DFT results

Q: What does r2SCAN give for BaIn₂Te₄ (I422)?
A: The enthalpy of formation is -1.0 eV per atom.

Q: What does r2SCANh give for Pb₅O₈ (C2/m)?
A: The theoretical VBM–CBM gap is 2.0 eV.

Q: What does r2SCAN give for Nb₄MoO₁₃ (Pm)?
A: The enthalpy of formation is -2.7 eV per atom.

Task: estimate the r2SCAN+rVV10 result for Ba6Ca2As2Te5 (R-3m).
Answer: net magnetic moment μ 0.0 μB per atom

Q: What does r2SCAN+rVV10 give for InGeI3 (R-3)?
A: The net magnetic moment μ is 0.0 μB per atom.

Q: What does r2SCAN+D4 give for HAs₃O₈ (P1)?
A: The mass density is 3.99 g cm⁻³ and the energy above the convex hull of competing phases is 29 meV atom⁻¹.

Task: estimate the r2SCAN result for the (310) YZr₄N₄ surface (I4/m).
Answer: ΔE_H* (r2SCAN) -0.81 eV

Q: What does r2SCANh give for Zn₁₆Sn₁₅TeO₄₈ (R3)?
A: The theoretical energy gap including spin-orbit interaction is 1.67 eV, the mass density is 6.89 g cm⁻³ and the energy above the convex hull of competing phases is 50 meV atom⁻¹.

Task: estimate the r2SCAN+U result for GdCu₂O₄ (C2/c).
Answer: enthalpy of formation -1.9 eV per atom

Task: estimate the r2SCAN result for RbSc2B2O2 (P-3m1).
Answer: modulus of rigidity 78 GPa and elastic modulus 195 GPa

Task: estimate the r2SCAN+rVV10 result for the (01-12) rhombohedral GaF₃ surface.
Answer: E_vac − E_VBM 10.1 eV

Task: estimate the r2SCAN+rVV10 result for WTeSe (Pnma).
Answer: net magnetic moment μ 0.0 μB per atom